Calculated properties

Within DFT (r2SCAN), C trapped at a vacancy of Ta in tantalum disilicide (P6222) (remark: not checked against measurements) is found to have a log10 of the vacancies per host atom needed to trap half of the C (100 °C) of -15.1, a log10 of the vacancies per host atom needed to trap half of the C (400 °C) of -8.8 and a log10 of the vacancies per host atom needed to trap half of the C (800 °C) of -5.9.